Ca4MgZnIn2 (R-3m) by r2SCAN -> absorption cross section per unit volume of a small sphere in water from 400 to 700 nm 22 μm²/μm³, absorption cross section per unit volume of a small sphere in water from 700 to 1350 nm 8.6 μm²/μm³
Ga2AgCa (Pnma) by r2SCAN -> absorption cross section per unit volume of a small sphere in water from 400 to 700 nm 11 μm²/μm³, absorption cross section per unit volume of a small sphere in water from 700 to 1350 nm 5.7 μm²/μm³
LaAsS (I4/mmm) by r2SCAN -> absorption cross section per unit volume of a small sphere in water from 400 to 700 nm 28 μm²/μm³, absorption cross section per unit volume of a small sphere in water from 700 to 1350 nm 4.1 μm²/μm³
Zr5Cu4Zn (P4/mmm) by r2SCAN -> absorption cross section per unit volume of a small sphere in water from 400 to 700 nm 19 μm²/μm³, absorption cross section per unit volume of a small sphere in water from 700 to 1350 nm 6.0 μm²/μm³
Ti2Rh3Ir3 (Pmmm) by r2SCAN -> absorption cross section per unit volume of a small sphere in water from 400 to 700 nm 5.9 μm²/μm³, absorption cross section per unit volume of a small sphere in water from 700 to 1350 nm 3.5 μm²/μm³
SnMg5La6 (Cmmm) by r2SCAN -> absorption cross section per unit volume of a small sphere in water from 400 to 700 nm 18 μm²/μm³, absorption cross section per unit volume of a small sphere in water from 700 to 1350 nm 4.5 μm²/μm³
CdAg2Cs3Br9 (P-3m1) by r2SCAN+rVV10 -> absorption cross section per unit volume of a small sphere in water from 400 to 700 nm 5.2 μm²/μm³, absorption cross section per unit volume of a small sphere in water from 700 to 1350 nm 26 μm²/μm³
Pd5S2 (C2/c) by r2SCAN -> absorption cross section per unit volume of a small sphere in water from 400 to 700 nm 20 μm²/μm³, absorption cross section per unit volume of a small sphere in water from 700 to 1350 nm 6.2 μm²/μm³
GeV4Se4S4 (F-43m) by r2SCAN -> absorption cross section per unit volume of a small sphere in water from 400 to 700 nm 8.5 μm²/μm³, absorption cross section per unit volume of a small sphere in water from 700 to 1350 nm 6.6 μm²/μm³
MoW14V (Cmmm) by r2SCAN -> absorption cross section per unit volume of a small sphere in water from 400 to 700 nm 11 μm²/μm³, absorption cross section per unit volume of a small sphere in water from 700 to 1350 nm 4.8 μm²/μm³
In5PtPdSr (Imm2) by r2SCAN -> absorption cross section per unit volume of a small sphere in water from 400 to 700 nm 18 μm²/μm³, absorption cross section per unit volume of a small sphere in water from 700 to 1350 nm 3.5 μm²/μm³
ZrHf2YN4 (Imma) by r2SCAN -> absorption cross section per unit volume of a small sphere in water from 400 to 700 nm 59 μm²/μm³, absorption cross section per unit volume of a small sphere in water from 700 to 1350 nm 1.4 μm²/μm³